TaCl5 adsorbed on the CH3CH(CH2)CH3-precovered Al-terminated Al3Ta(110) surface (3.6 CH3CH(CH2)CH3/nm²), slab cell with a surface area of 1.4 nm² / r2SCAN+rVV10//rev-vdW-DF2 (remark: a rough estimate, and no saddle; the path's top lies elsewhere) / energy to press the molecule through the layer, relative to the gas 0.64 eV
SiH3CH3/Si-terminated Mo3Si(110) with an Br precoverage of 7.4 nm⁻², slab cell with a surface area of 1.35 nm² / RPBE//rev-vdW-DF2 (remark: a rough estimate, and no saddle) / energy to press the molecule through the layer, relative to the gas 1.62 eV
AlCl3 adsorbed on the mixed aluminum/scandium-terminated (111) face of Al3Sc already covered with 7.7 bromine atoms per square nanometer, slab cell with a surface area of 1.16 nm² / r2SCAN+rVV10//rev-vdW-DF2 (remark: a rough estimate, and no saddle) / energy to press the molecule through the layer, relative to the gas 0.60 eV